- silicon (100) surface, 2×1 dimer reconstruction, with one hydrogen atom on each dimer atom, reaction Si-H* + AcOH → Si-OAc* + H2 (AcOH = acetic acid), 1.18 nm² cell: HSE06-D3(BJ)//r2SCAN+rVV10 (remark: not checked against measurements) reaction energy (from the separated reactants to the adsorbed products) -0.69 eV, reaction energy (from the separated reactants to the separated products) -0.61 eV, desorption energy of the gaseous product 0.07 eV
- zinc-blende GaP [F-43m], Cl on P's site, charge +2, atom: P with 4 Ga at 2.31 to 2.39 Å, 3.9 Å from the defect: PBEsol ΔSCF on r2SCAN geometries (remark: such values missed their lab check, which had only other elements) core-level P 2p binding-energy shift (relative to the perfect crystal) 0.63 eV
- the intermediate in the aqueous cleavage of the Si-O bond of Si(OH)3-OSi(OH)3 (a cluster model of SiO2) by OH⁻, no further explicit waters, etchant at 1 mol/L, associative path; at this point: adduct: B3LYP-D4/C-PCM Si-O distance (bond to the leaving group) 1.780 Å
- C2H6 adsorbed on germanium (100)-(2×1) terminated with one Cl per dimer atom, coverage 0.78 per nm², intact: HSE06-D3//r2SCAN+rVV10 (remark: not checked against measurements) adsorption energy (negative if bound) -0.18 eV
- TiBr4(g) + Si3H8(g) → TiSi(s) + 2 SiBr2(g) + 4 H2(g): optB88-vdW//rev-vdW-DF2 (remark: this method missed its lab check, putting depositions too far uphill) electronic reaction energy 2.83 eV, reaction free energy with each gas at 1 bar (200 °C) 0.39 eV, reaction free energy with each gas at 1 bar (300 °C) -0.07 eV, reaction free energy with each gas at 1 bar (400 °C) -0.53 eV
- the gas-phase ion-pair formation e⁻ + IrF3(OH) → IrF2(OH)⁺ + F⁻ + e⁻: B2GP-PLYP-D3(BJ)//ωB97X-D3(BJ) (remark: not checked against measurements) thermochemical threshold energy at 0 K 10.05 eV
- amorphous InZnO_x (In/Zn = 1/2), O atom (bonded to 2 In and 2 Zn; 2.79 Å from the defect) at interstitial H (charge +1; as a hydroxyl; nearest metals Zn at 2.3 Å, In at 2.6 Å, In at 2.8 Å, In at 2.9 Å and Zn at 3.2 Å): HSE06 on r2SCAN geometries (remark: such values missed their lab check; a learned potential made the glass) quadrupole coupling C_Q of ¹⁷O 2.64 MHz
- vapor-phase oxidative addition (OA) step RhCl(PF3)2 + HCl → RhHCl2(PF3)2: transition-state theory with Eckart tunneling on ωB97M-V//ωB97X-D3(BJ) (remark: this method missed its lab check on rates; overstated, as the saddle lies below the reactants; may be far slower at low pressure) log10 of the reaction probability per collision (100 °C, high-pressure limit) -3.1, log10 of the reaction probability per collision (200 °C, high-pressure limit) -3.3, log10 of the reaction probability per collision (300 °C, high-pressure limit) -3.4, log10 of the reaction probability per collision (400 °C, high-pressure limit) -3.4
- RuCpEt(CO)2 adsorbed on 4H-SiC(0001), with one OH on each top Si atom, coverage 1.02 per nm², intact: r2SCAN+rVV10 (remark: an idealized termination) shortest hydrogen bond (O-H···O, from the surface's H to the acceptor) 2.24 Å
- gaseous LuO, name: lutetium monoxide: ωB97M-V//ωB97X-D3(BJ) Lu 6s share of the orbital emptied by vertical ionization 85 %, share of the orbital emptied by vertical ionization that lies outside the free atoms' occupied shells 9 %, root-mean-square radius of the orbital emptied by vertical ionization 2.1 Å
- cubic boron nitride, substitutional yttrium on the boron site (Y_B), neutral: r2SCAN + T-matrix and Boltzmann transport (remark: this method missed its lab check) lattice thermal conductivity at 300 K (1e17 defects/cm³) 809 W/(m K), lattice thermal conductivity at 300 K (1e18 defects/cm³) 773 W/(m K), lattice thermal conductivity at 300 K (1e19 defects/cm³) 614 W/(m K), lattice thermal conductivity at 300 K (1e20 defects/cm³) 266 W/(m K), lattice thermal conductivity at 300 K (1e21 defects/cm³) 64.2 W/(m K)
- methylated a-SiO2 (SiOCH model) with 2.8 Si-CH3 and 1.4 OH per nm², reaction O-H* + Ru(tmm)(CO)3 → O-Ru(CO)3(tmm·H)* (Ru(tmm)(CO)3 = tricarbonyl(trimethylenemethane)ruthenium) at a full inhibitor layer of methanesulfonic acid (bound by MeSO3H + OH* → CH3SO3* + H2O; 0.7 per nm²), 1.45 nm² cell: HSE06-D3(BJ)//r2SCAN+rVV10 (remark: not checked against measurements; one patch of a glass that a learned potential made; the slab may have a lower form) transition-state energy (relative to the separated reactants) 2.06 eV, activation barrier (from the adsorbed state) 2.63 eV, shift of the transition-state energy by the inhibitor (inhibited less uninhibited surface, each at its best site) 1.62 eV, reaction energy (from the separated reactants to the adsorbed products) 1.00 eV
- PCl3 on 2×1-reconstructed Si0.5Ge0.5(100) with both atoms of each dimer capped by one H, coverage 0.82 per nm², intact: ωB97M-V//r2SCAN+rVV10 (remark: not checked against measurements; one random arrangement of the alloy) adsorption energy (negative if bound) -0.41 eV
- Gd,Ce-codoped m-ZrO2 (P21/c), 12.5% Gd and 6.25% Ce per cation site, compensating V_O on 3.12% of O sites, stress-free, one quasi-random Zr26Gd4Ce2O62 cell: LDA (remark: not checked against measurements) shortest edge of the pseudocubic cell 5.177 Å, middle edge of the pseudocubic cell 5.191 Å, longest edge of the pseudocubic cell 5.331 Å
- gas-phase dissociative ionization e⁻ + GeMe(OMe) → GeMe + OCH3⁺ (rearranged) + 2 e⁻: PBE0-D3(BJ)//ωB97X-D3(BJ) (remark: not checked against measurements) thermochemical threshold energy at 0 K 11.05 eV
- gaseous Ir(C2H4)(CO), name: carbonyl(ethylene)iridium: ωB97X-D3(BJ) Hirshfeld charge on the Ir atom 0.01 e, Hirshfeld charge on the ethylene ligand 0.03 e, Hirshfeld charge on the carbonyl ligand -0.04 e, Hirshfeld spin population on the Ir atom 1.02, Hirshfeld spin population on the ethylene ligand 0.00, Hirshfeld spin population on the carbonyl ligand -0.02